Computed values

H/Ge(001)-(2×1), H-covered everywhere but the reaction site, reaction AsH2* + H* → AsH* + H2(g) (elimination from an adsorbed fragment; the group's H leaves with the other site's H) at the two atoms of one dimer (Ge-AsH2 and Ge-H), 2.56 nm² cell by transition-state theory on rev-vdW-DF2//r2SCAN+rVV10 (remark: not checked against measurements; its electronic state is in doubt) => log10 of the rate constant in s⁻¹ at 300 °C 1.5, log10 of the rate constant in s⁻¹ at 400 °C 3.4, log10 of the rate constant in s⁻¹ at 500 °C 4.8
hydroxylated (101) face of α-cristobalite (SiO<sub>2</sub>) bearing 4.9 Q³ silanols per nm², etch step (*NH)(*O)2SiF + HF(g) + HF(g) → (*NH)(*O)SiF2 + *OH + HF(g) (HF breaking the Si-O back bond, with a second HF as the proton's relay; NH in place of one of the site's O neighbours), 1.63 nm² cell by transition-state theory on HSE06-D3(BJ)//r2SCAN+rVV10 with a ωB97M-V cluster correction (remark: r2SCAN+rVV10 missed its lab check on barriers; a higher saddle may lie on the way) => base-10 logarithm of the first-order rate constant in s⁻¹ for reaction of the adsorbed reactant at 25 °C -15.9, base-10 logarithm of the first-order rate constant in s⁻¹ for reaction of the adsorbed reactant at 250 °C -4.1
β-Si<sub>3</sub>N<sub>4</sub>(0001) with OH and NH coverages of 6.0 and 6.0 nm⁻², etch step (*N)2(*NH)SiF + HF(g) → (*N)2SiF2···*NH2 (HF adding across the Si-N back bond (to *NH), with a neighbouring group of the surface as the proton's relay), 1.50 nm² cell by transition-state theory on r2SCAN+rVV10 (remark: this method missed its lab check on barriers; the surface is metastable, as it has a lower form) => base-10 logarithm of the first-order rate constant in s⁻¹ for reaction of the adsorbed reactant at 25 °C -8.9, base-10 logarithm of the first-order rate constant in s⁻¹ for reaction of the adsorbed reactant at 250 °C 0.0, base-10 logarithm of the first-order rate constant in s⁻¹ for reaction of the adsorbed reactant at 600 °C 4.7
H/Si(001)-(2×1), H-covered everywhere but the reaction site, reaction Si4H10(g) → Si2H5* + Si2H5* (dissociative adsorption) at the two atoms of one dimer (bare Si and bare Si), 2.36 nm² cell by transition-state theory on HSE06-D3(BJ)//r2SCAN+rVV10 (remark: r2SCAN+rVV10 missed its lab check on barriers; a lower path may exist) => log₁₀ of the first-order rate constant for reaction from the adsorbed state, in s⁻¹, at 800 °C 10.3, log₁₀ of the first-order rate constant for reaction from the adsorbed state, in s⁻¹, at 1000 °C 10.8
α-Al<sub>2</sub>O<sub>3</sub>(0001) bearing 15.3 bridging OH per nm² (hydroxylated), reaction O-H* + Ge2H6 → O-GeH3* + GeH4 (first ligand exchange; GeH3 = germyl), 1.37 nm² cell by transition-state theory on HSE06-D3(BJ)//r2SCAN+rVV10 (remark: r2SCAN+rVV10 missed its lab check on barriers) => log10 of the first-order rate constant in s⁻¹ for barrier crossing from the adsorbed state at 300 °C -3.0, log10 of the first-order rate constant in s⁻¹ for barrier crossing from the adsorbed state at 400 °C -0.7
Ge-terminated Si(001)-2×1, otherwise clean, reaction SnH2* → SnH* + H* (decomposition of an adsorbed fragment; the group's H moves to a surface Ge atom that is bonded to its site) bridging neighbouring atoms of two dimers in one row (Ge and Ge), 2.36 nm² cell by transition-state theory on HSE06-D3(BJ)//r2SCAN+rVV10 (remark: r2SCAN+rVV10 missed its lab check on barriers; the reference surface relaxed to a lower form) => log₁₀(k/s⁻¹) for barrier crossing at 400 °C 8.5, log₁₀(k/s⁻¹) for barrier crossing at 600 °C 9.5, log₁₀(k/s⁻¹) for barrier crossing at 800 °C 10.1, log₁₀(k/s⁻¹) for barrier crossing at 1000 °C 10.5